Formula  Symmetry  Functional  Result  measured
LiNaCl2  #122  DFT-r2SCAN  density 1.72 g/cm³; cohesive energy (E_coh) 3.33 eV/atom  -
scandium chromite  #161  DFT-r2SCAN  density 4.58 g/cm³; energy relative to competing phases 39 meV atom⁻¹; cohesive energy (E_coh) 6.32 eV/atom  -
HgBaO2  #166  r2SCAN+rVV10  density 6.57 g/cm³; energy relative to competing phases -127 meV atom⁻¹; cohesive energy (E_coh) 3.96 eV/atom  -
Ru2Mn2Pb3O12  #115  r2SCAN+rVV10  density 8.31 g/cm³; energy relative to competing phases 160 meV atom⁻¹; cohesive energy (E_coh) 4.74 eV/atom; electronic DOS g(EF) 0.10 per eV per atom  -
indium bismuthide  #129  DFT-r2SCAN  density 8.50 g/cm³; energy relative to competing phases 59 meV atom⁻¹; cohesive energy (E_coh) 2.37 eV/atom; electronic DOS g(EF) 0.25 per eV per atom  -
arsenic trioxide  #13  r2SCAN+D4  density 4.67 g/cm³; energy relative to competing phases 269 meV atom⁻¹  As2O3 (phase not stated): density = 3.86 g/cm³ (printed as specific gravity)
Au7Be  C2/m  DFT-r2SCAN  density 17.30 g/cm³; energy relative to competing phases 46 meV atom⁻¹; electronic DOS g(EF) 0.27 per eV per atom  -
MoZn2PN5  #9  DFT-r2SCAN  density 4.58 g/cm³; energy relative to competing phases 140 meV atom⁻¹; cohesive energy (E_coh) 4.36 eV/atom  -
CdCe2N2Te2  #137  r2SCAN+rVV10  density 6.91 g/cm³; energy relative to competing phases 39 meV atom⁻¹; cohesive energy (E_coh) 4.93 eV/atom  -
Ni2RbAsP  #129  DFT-r2SCAN  density 5.00 g/cm³; cohesive energy (E_coh) 3.76 eV/atom; electronic DOS g(EF) 0.477 per eV per atom  -
MgCa4Se3F4  #166  DFT-r2SCAN  density 3.67 g/cm³; energy relative to competing phases 92 meV atom⁻¹; cohesive energy (E_coh) 4.85 eV/atom  -
NiMoSi  #74  DFT-r2SCAN  density 8.32 g/cm³; energy relative to competing phases 23 meV atom⁻¹; cohesive energy (E_coh) 5.47 eV/atom; electronic DOS g(EF) 0.61 per eV per atom  -
VNaO2  #166  r2SCAN+rVV10  density 4.32 g/cm³; energy relative to competing phases -61 meV atom⁻¹; cohesive energy (E_coh) 5.39 eV/atom  -
NaRh3O4  Pm-3n  DFT-PBE  density 7.24 g/cm³; energy relative to competing phases 58 meV atom⁻¹; cohesive energy (E_coh) 4.67 eV/atom; electronic DOS g(EF) 1.07 per eV per atom  -
NbBaLiSe4  #82  DFT-PBE  density 4.22 g/cm³; energy relative to competing phases 34 meV atom⁻¹; cohesive energy (E_coh) 4.21 eV/atom  -
PdCuCs2Cl5  #123  r2SCAN+rVV10  density 4.28 g/cm³; energy relative to competing phases 25 meV atom⁻¹; cohesive energy (E_coh) 3.32 eV/atom  -
AgLiO2  #8  r2SCAN+rVV10  density 5.15 g/cm³; cohesive energy (E_coh) 3.47 eV/atom  -
IrRb2Cl6  #225  r2SCAN+rVV10  density 4.11 g/cm³; energy relative to competing phases -96 meV atom⁻¹; cohesive energy (E_coh) 3.42 eV/atom; electronic DOS g(EF) 0.68 per eV per atom  -
VTa3O6  #2  DFT-PBE  density 8.64 g/cm³; cohesive energy (E_coh) 7.23 eV/atom  -
ScMgCu2Se4  #121  DFT-PBE  density 4.35 g/cm³; energy relative to competing phases 122 meV atom⁻¹; cohesive energy (E_coh) 3.68 eV/atom; electronic DOS g(EF) 0.82 per eV per atom  -
CaFe3Ti4O12  Im-3  r2SCAN+U  density 4.69 g/cm³; energy relative to competing phases 29 meV atom⁻¹  -
thallium indium ditelluride  #119  r2SCAN+rVV10  density 6.87 g/cm³; energy relative to competing phases 73 meV atom⁻¹; cohesive energy (E_coh) 2.90 eV/atom  -
Mn2GdSr3O8  #38  DFT-r2SCAN  density 6.08 g/cm³; energy relative to competing phases 7 meV atom⁻¹; cohesive energy (E_coh) 5.65 eV/atom; electronic DOS g(EF) 0.06 per eV per atom  -
Mn3F8  #12  r2SCAN+U  density 3.56 g/cm³; energy relative to competing phases 17 meV atom⁻¹  -